{"formula": "SnGe", "sg": "P63mc", "xc": "DFT (r2SCAN)", "aggregate shear-wave velocity VS [km/s]": 2.502, "Debye temperature from elastic constants [K]": 269.6}
{"formula": "ordered Ge0.25Si0.75O2", "sg": "P2/m", "case": "in the SnSi3O8 lattice", "xc": "DFT (PBE)", "aggregate shear-wave velocity VS [km/s]": 5.749, "Debye temperature from elastic constants [K]": 902.7}
{"formula": "Al5P2As2Sb", "sg": "Imm2", "xc": "DFT (PBEsol)", "aggregate shear-wave velocity VS [km/s]": 3.381, "Debye temperature from elastic constants [K]": 394.3}
{"formula": "HfZr3O8", "sg": "Immm", "xc": "DFT (PBE)", "aggregate shear-wave velocity VS [km/s]": 3.917, "Debye temperature from elastic constants [K]": 553.4}